[r²SCAN] BaZnAsO (P-3m1): states at the Fermi level per eV per atom of its element (Ba 5d) = 0.002, states at the Fermi level per eV per atom of its element (Zn 3d) = 0.002, states at the Fermi level per eV per atom of its element (As 4s) = 0.001, states at the Fermi level per eV per atom of its element (As 4p) = 0.057, states at the Fermi level per eV per atom of its element (O 2p) = 0.003
[r2SCAN+rVV10] RbAsSe3 (P2_1): electron density of states mass = 0.84 m_e, effective density of conduction states at 300 K = 1.9e+19 per cm³, distance to the next conduction band = 0.30 eV, hole mass = 1.5 m_e, hole density of states mass = 2.5 m_e, effective density of valence states at 300 K = 1e+20 per cm³
[r2SCAN+rVV10] CsGdTe2 (P6_3/mmc): formation energy = -1.65 eV/atom
[r2SCAN+U shifted to the HSE06 gap] Mg3MnO4 (Pm-3m): refractive index at long wavelengths = 1.81, electronic permittivity = 3.27, refractive index at 589 nm = 1.84, Abbe number = 42, onset of direct absorption at 1 per μm = 4.42 eV, computed onset above band gap = 0.86 eV
[r2SCAN+rVV10] Rb3YAc2Te6 (C2/m): field gradient Vzz (Y) = 0.063 ×10²¹ V/m², field gradient's asymmetry (Y) = 0.19, field gradient Vzz (Ac) = 6.01 ×10²¹ V/m², field gradient's asymmetry (Ac) = 0.03
[r2SCAN+rVV10] YbSbI6 (C2): mean Bader basin volume (Yb) = 16.2 Å³, mean Bader basin volume (Sb) = 22.4 Å³, mean Bader basin volume (I) = 48.2 Å³
[r2SCAN+rVV10] Ni3IrTe8 (C2/m): nearest neighbours (Ni–Te) = 2.57 Å, nearest neighbours (Ir–Te) = 2.63 Å
[HSE] La3HfN4 (Pmn2_1): computed band gap = 0.00 eV
[r²SCAN] AlAsO4 (P2_1): mean electron effective mass = 0.56 m_e
[r2SCAN shifted to the HSE06 gap with spin–orbit coupling] YBiOS2 (P4/nmm): refractive index at long wavelengths = 4.10, electronic permittivity = 16.8, refractive index at 589 nm = 4.17, birefringence at long wavelengths = 1.854, birefringence at 589 nm = 1.583, onset of direct absorption at 1 per μm = 0.52 eV
[r²SCAN] PdIrTe3 (Cmc21): field gradient Vzz (Pd) = -4.69 ×10²¹ V/m², field gradient's asymmetry (Pd) = 0.85, quadrupole coupling size (Pd) = 74.8 MHz, highest NQR line (Pd) = 20.3 MHz
[HSE] Ba2InAlO5 (P6_3/mmc): computed band gap = 3.43 eV
[r2SCAN+rVV10] Sr2ZnBiP (P2_1/m): shear modulus = 21.0 GPa, Young's modulus = 52.7 GPa, Poisson ratio = 0.26, density = 5.22 g/cm³, hydrostatic bulk modulus = 35.1 GPa, universal anisotropy index = 0.80
[r²SCAN] Gd3NiPdAgIn3 (P-6): field gradient Vzz (Ag) = 9.52 ×10²¹ V/m², field gradient's asymmetry (Ag) = 0.00, field gradient Vzz (In) = -2.82 ×10²¹ V/m², field gradient's asymmetry (In) = 0.39, quadrupole coupling size (In) = 52.6 MHz, highest NQR line (In) = 8.66 MHz
[r2SCAN+rVV10] C14H10Au2CuN6 (P21/c): sizes of spin moments (with spin-orbit coupling, Cu) = 0.68 μB, net spin moment (with spin-orbit coupling) = 1.00 μB per formula unit
[r2SCAN+rVV10] Hf2TaTe6 (C2/m): mean Bader charge (Hf) = 1.76 e, mean Bader charge (Ta) = 1.40 e, mean Bader charge (Te) = -0.82 e